DFT results

HfZrO₄ (hafnium zirconate) [Pc], nearest-neighbor V_O–V_Zr pair, at an O site coordinated by 1 Hf and 2 Zr (mean distance 2.11 Å), magnetic moment 1 μB in charge state +1 and 0 μB in charge state 0, metastable configuration in charge state +1
functional: DFT-HSE06
remark: such energies were too low in their lab check
vertical luminescence energy for conduction-band electron capture, initial defect charge +1: 3.25 eV

periclase (magnesium monoxide), Pt_Mg, total magnetic moment 2 μB for q = 0 and 1 μB for q = -1
functional: DFT-r2SCAN
remark: such energies were too low in their lab check
vertical luminescence energy for conduction-band electron capture, initial defect charge 0: 0.10 eV
vertical electron photoionization energy of the defect in charge state -1: 3.01 eV
E_em for hole capture at q = -1 (vertical, if radiative): 2.69 eV
vertical photoionisation energy for hole release from charge state 0: 5.59 eV

alpha-aluminium oxide [R-3c], nearest-neighbor Zn_Al–Hᵢ pair, total magnetic moment 2 μB for q = +2 and 1 μB for q = +1
functional: HISS
remark: it has rearranged away from the named sites; such values missed their lab check
vertical luminescence energy for conduction-band electron capture, initial defect charge +2: 6.86 eV
vertical photoionisation energy for hole release from charge state +2: 2.58 eV

rutile (titanium(IV) oxide), Os_Ti, total magnetic moment 1 μB for q = +3 and 2 μB for q = +2
functional: DFT-r2SCAN
remark: depends on the cell's size; the host also self-traps holes; such energies were too low in their lab check
E_em for hole capture at q = +2 (vertical, if radiative): 0.13 eV
vertical photoionisation energy for hole release from charge state +3: 1.38 eV

C [Fd-3m], Mn on C's site, net spin 2 μB at charge +1 and 1 μB at charge 0
functional: DFT-HSE06
remark: such energies were too low in their lab check
vertical luminescence energy for conduction-band electron capture, initial defect charge +1: 3.84 eV
vertical electron photoionization energy of the defect in charge state 0: 3.95 eV
E_em for hole capture at q = 0 (vertical, if radiative): 1.34 eV
vertical photoionisation energy for hole release from charge state +1: 1.45 eV

bixbyite In2O3 [Ia-3], Ti on In's site next to a vacancy of In, on the In site with 6 O neighbours at a mean 2.18 Å and the In site with 6 O neighbours at a mean 2.19 Å, net spin 1 μB at charge -1 and 0 μB at charge -2, in a metastable form at charge -1
functional: HISS
remark: one charge is never the lowest (negative U); such values missed their lab check
vertical luminescence energy for conduction-band electron capture, initial defect charge -1: 0.23 eV
vertical electron photoionization energy of the defect in charge state -2: 2.79 eV

monoclinic HfO2 [P21/c], interstitial W, net spin 0 μB at charge +6 and 1 μB at charge +5
functional: DFT-HSE06
remark: an unsure charge correction; such energies were too low in their lab check
vertical luminescence energy for conduction-band electron capture, initial defect charge +6: 3.80 eV
vertical electron photoionization energy of the defect in charge state +5: 5.68 eV

wurtzite AlN [P63mc], Re on Al's site, net spin 1 μB at charge +3 and 2 μB at charge +2
functional: HISS
remark: such values missed their lab check
vertical luminescence energy for conduction-band electron capture, initial defect charge +3: 4.94 eV
vertical photoionisation energy for hole release from charge state +3: 1.67 eV

zinc blende gallium(III) antimonide [F-43m], V_Ga, total magnetic moment 1 μB for q = -2 and 0 μB for q = -3
functional: DFT-HSE06
remark: such energies were too low in their lab check
vertical luminescence energy for conduction-band electron capture, initial defect charge -2: 0.23 eV
vertical electron photoionization energy of the defect in charge state -3: 0.38 eV
E_em for hole capture at q = -3 (vertical, if radiative): 0.39 eV
vertical photoionisation energy for hole release from charge state -2: 0.53 eV

InGaZnO₄ (indium gallium zinc oxide) [P2/m], nearest-neighbor Zn_Ga–V_Ga pair, ordered-cation model, N↑ − N↓ equivalent to 4 μB at q = +2 and 3 μB at q = +1
functional: HISS
remark: the same atoms are lower as another defect; such values missed their lab check
vertical luminescence energy for conduction-band electron capture, initial defect charge +2: 1.85 eV
vertical photoionisation energy for hole release from charge state +2: 2.20 eV

h-BN [P63/mmc], C on N's site, net spin 1 μB at charge 0 and 0 μB at charge -1
functional: DFT-r2SCAN
remark: such energies were too low in their lab check
vertical luminescence energy for conduction-band electron capture, initial defect charge 0: 2.47 eV
vertical electron photoionization energy of the defect in charge state -1: 3.25 eV
E_em for hole capture at q = -1 (vertical, if radiative): 1.54 eV
vertical photoionisation energy for hole release from charge state 0: 2.31 eV

rutile germanium oxide [P4₂/mnm], N_O, total magnetic moment 1 μB for q = 0 and 0 μB for q = -1
functional: DD-r2SCAN
remark: such values missed their lab check
vertical luminescence energy for conduction-band electron capture, initial defect charge 0: 0.76 eV
vertical electron photoionization energy of the defect in charge state -1: 3.25 eV
E_em for hole capture at q = -1 (vertical, if radiative): 1.75 eV
vertical photoionisation energy for hole release from charge state 0: 4.24 eV

β-trisilicon tetranitride, C_Si, total magnetic moment 1 μB for q = +1 and 0 μB for q = 0
functional: DFT-HSE06
remark: such energies were too low in their lab check
vertical luminescence energy for conduction-band electron capture, initial defect charge +1: 3.65 eV
vertical photoionisation energy for hole release from charge state +1: 2.11 eV

diamond cubic elemental silicon [Fd-3m], Siᵢ, net spin moment: 1 μB for charge +1, 0 μB for charge 0, metastable defect configuration for charge 0
functional: DFT-r2SCAN
remark: one charge is never the lowest (negative U); such energies were too low in their lab check
vertical luminescence energy for conduction-band electron capture, initial defect charge +1: 0.13 eV
vertical electron photoionization energy of the defect in charge state 0: 0.71 eV
E_em for hole capture at q = 0 (vertical, if radiative): 0.06 eV
vertical photoionisation energy for hole release from charge state +1: 0.64 eV

3C-carborundum [F-43m], Mg_Si, total magnetic moment 1 μB for q = -1 and 0 μB for q = -2
functional: DFT-HSE06
remark: such energies were too low in their lab check
vertical luminescence energy for conduction-band electron capture, initial defect charge -1: 0.54 eV
vertical electron photoionization energy of the defect in charge state -2: 1.34 eV
E_em for hole capture at q = -2 (vertical, if radiative): 0.89 eV
vertical photoionisation energy for hole release from charge state -1: 1.69 eV

beta-Ga2O3 [C2/m], C on O's site next to a vacancy of O, on the O site with 3 Ga neighbours at a mean 1.91 Å and the O site with 4 Ga neighbours at a mean 2.01 Å, net spin 1 μB at charge +1 and 0 μB at charge 0, in a metastable form at charge +1
functional: DFT-HSE06
remark: one charge is never the lowest (negative U); such energies were too low in their lab check
vertical luminescence energy for conduction-band electron capture, initial defect charge +1: 0.52 eV
vertical electron photoionization energy of the defect in charge state 0: 3.01 eV